Calculated properties

r2SCAN with HSE06's shift run on melt-quenched amorphous SiN:H (47 at.% Si, 18 at.% N and 35 at.% H, density 2.247 g/cm³) (remark: a learned potential made the glass; this method failed a lab check: refractive index) finished: n (λ = 633 nm) = 2.894
r2SCAN with HSE06's shift run on melt-quenched amorphous In₃₂Ge₅.₁Zn₂.₄O₆₀.₆ (remark: a learned potential made the glass) finished: n (λ = 633 nm) = 2.106
r2SCAN with HSE06's shift run on melt-quenched amorphous Zn₂₂.₇Ga₁₆.₆Si₄.₄O₅₆.₃ (remark: a learned potential made the glass) finished: n (λ = 633 nm) = 1.888
r2SCAN with HSE06's shift run on melt-quenched amorphous In₂₂.₂Zn₂₂.₂O₅₅.₆ (remark: a learned potential made the glass) finished: n (λ = 633 nm) = 2.156
r2SCAN with HSE06's shift run on melt-quenched amorphous SiCN:H (58 at.% Si, 14 at.% C, 13 at.% N and 15 at.% H, density 2.523 g/cm³) (remark: a learned potential made the glass; this method failed a lab check: refractive index) finished: n (λ = 633 nm) = 3.238
r2SCAN with HSE06's shift run on melt-quenched amorphous In₃₃.₁Zn₄.₄Ge₂.₈O₅₉.₇ (remark: a learned potential made the glass) finished: n (λ = 633 nm) = 2.141
r2SCAN with HSE06's shift run on amorphous Zn80Ge20 oxide (remark: a learned potential made the glass) finished: n (λ = 633 nm) = 1.956
r2SCAN with HSE06's shift run on amorphous Al41Zn39B20 oxide (remark: a learned potential made the glass) finished: n (λ = 633 nm) = 1.728
r2SCAN with HSE06's shift run on melt-quenched amorphous Sn₁₄.₁Al₁₁.₅Ga₇.₆Zn₅O₆₁.₈ (remark: a learned potential made the glass) finished: n (λ = 633 nm) = 1.924
r2SCAN with HSE06's shift run on melt-quenched amorphous In₂₈.₄Ga₈.₃Ge₂.₈O₆₀.₆ (remark: a learned potential made the glass) finished: n (λ = 633 nm) = 2.066
r2SCAN with HSE06's shift run on melt-quenched amorphous Si₂₃.₆B₇.₅La₂.₅Zn₂.₁O₆₄.₃ (remark: a learned potential made the glass) finished: n (λ = 633 nm) = 1.519
r2SCAN with HSE06's shift run on amorphous In56Zn35Sn9 oxide (remark: a learned potential made the glass) finished: n (λ = 633 nm) = 2.166
r2SCAN with HSE06's shift run on melt-quenched amorphous In₁₈.₆Zn₁₇.₃Sn₆.₃O₅₇.₈ (remark: a learned potential made the glass) finished: n (λ = 633 nm) = 2.119
r2SCAN with HSE06's shift run on melt-quenched amorphous Zn₁₉Sn₁₅.₅Zr₅.₂O₆₀.₃ (remark: a learned potential made the glass) finished: n (λ = 633 nm) = 2.072
r2SCAN with HSE06's shift run on melt-quenched amorphous Sn₁₃In₁₁.₈Zn₁₀.₃Ga₄.₃O₆₀.₆ (remark: a learned potential made the glass) finished: n (λ = 633 nm) = 2.074
r2SCAN with HSE06's shift run on amorphous Si52Y33Al9La6 oxide (remark: a learned potential made the glass) finished: n (λ = 633 nm) = 1.699
r2SCAN with HSE06's shift run on melt-quenched amorphous SiC:H (45 at.% Si, 22 at.% C and 33 at.% H, density 2.307 g/cm³) (remark: a learned potential made the glass; this method failed a lab check: refractive index) finished: n (λ = 633 nm) = 3.168
r2SCAN with HSE06's shift run on melt-quenched amorphous Sn₁₈.₅In₁₇.₈O₆₃.₇ (remark: a learned potential made the glass) finished: n (λ = 633 nm) = 2.105
r2SCAN with HSE06's shift run on melt-quenched amorphous Zn₁₉.₈In₁₇.₆Ga₆.₆O₅₆ (remark: a learned potential made the glass) finished: n (λ = 633 nm) = 2.082
r2SCAN with HSE06's shift run on melt-quenched amorphous In₂₃Ga₈.₅Zn₅.₂Hf₃.₆O₅₉.₇ (remark: a learned potential made the glass) finished: n (λ = 633 nm) = 2.060
r2SCAN with HSE06's shift run on melt-quenched amorphous In₂₁.₆Ga₁₀Al₈.₄O₆₀ (remark: a learned potential made the glass) finished: n (λ = 633 nm) = 1.961
r2SCAN with HSE06's shift run on melt-quenched amorphous Zn₂₈.₃Ga₁₄.₂In₃.₂O₅₄.₃ (remark: a learned potential made the glass) finished: n (λ = 633 nm) = 1.994
r2SCAN with HSE06's shift run on melt-quenched amorphous SiBN:H (55 at.% Si, 5 at.% B, 7 at.% N and 33 at.% H, density 2.171 g/cm³) (remark: a learned potential made the glass; this method failed a lab check: refractive index) finished: n (λ = 633 nm) = 3.507
r2SCAN with HSE06's shift run on melt-quenched amorphous Zn₂₉.₉Ga₁₆.₁O₅₄ (remark: a learned potential made the glass) finished: n (λ = 633 nm) = 1.989